DFT results

According to ωB97M-V//ωB97X-D3(BJ), the EI fragmentation Co(CO)(NO)(N₂) + e⁻ → [CO]⁺ + Co(NO)(N₂) + 2e⁻ (gas phase) (remark: not checked against measurements; spin-contaminated) has a 0 K thermochemical threshold energy of 15.50 eV.
At the r²SCAN-D4//ωB97X-D3(BJ) level, the gas-phase DI channel e⁻ + CHF₂Br → 2e⁻ + CF₂Br⁺ + H shows a 0 K thermochemical threshold energy of 12.45 eV.
At the CCSD(T)//ωB97X-D3(BJ) level, the gas-phase dissociative ionization e⁻ + AlH3(NHMe2) → AlH3⁺ + HNMe2 + 2 e⁻ (remark: not checked against measurements) shows a 0 K thermochemical threshold energy of 11.84 eV.
At the CCSD(T)//ωB97X-D3(BJ) level, the gas-phase dissociative electron attachment e⁻ + MoOCl(NH2) → MoCl(NH2)⁻ + O (remark: not checked against measurements; a large triples correction; a ground state's spin is unsure) shows a 0 K thermochemical threshold energy of 5.40 eV.
According to PBE0-D3(BJ)//ωB97X-D3(BJ), electron-impact production of Cl⁺ from gaseous TiCl with neutral Ti and 2 free electrons in the final state (remark: not checked against measurements; a ground state's spin is unsure) has a 0 K thermochemical threshold energy of 17.68 eV.
According to B2GP-PLYP-D3(BJ)//ωB97X-D3(BJ), the gas-phase EI fragmentation pathway RuI₂(CO)₄ + e⁻ → RuI(CO)₄ + I⁺ + 2e⁻ (remark: not checked against measurements; includes a large, rough spin-orbit shift) has a 0 K thermochemical threshold energy of 12.52 eV.
At the PBE0-D3(BJ)//ωB97X-D3(BJ) level, electron ionization of gaseous TeS with loss of a neutral sulfur atom to leave Te⁺ + 2e⁻ (remark: not checked against measurements) shows a 0 K thermochemical threshold energy of 12.40 eV.
According to B2GP-PLYP-D3(BJ)//ωB97X-D3(BJ), the gas-phase dissociative ionization e⁻ + TiF4(NMe3) → TiF3(NMe3)⁺ + F + 2 e⁻ (remark: not checked against measurements) has a 0 K thermochemical threshold energy of 12.00 eV.